rev-vdW-DF2 run on NiSO (No. 160), two-dimensional crystal, 1 layer (remark: doubtful) finished: ionisation energy = 5.73 eV
GGA-PBE run on BiPbAg2Ca4 (No. 166), Pd incorporated on the Ag sublattice, 1 in 8 finished: lattice constant a = 5.386 Å, unit-cell parameter c = 26.52 Å, mean distance between the dopant and its 14 nearest neighbours = 3.502 Å, volume change per atom = -0.695 %
GGA-PBE run on RuRhCo2 (P4/mmm), (110) surface, 5.6 Å film finished: magnetic moment = 0.93 μB per atom
r²SCAN+D3(BJ) run on In6TeSe2S3 (No. 8), two-dimensional crystal, 1 layer (remark: doubtful) finished: ionisation energy = 6.42 eV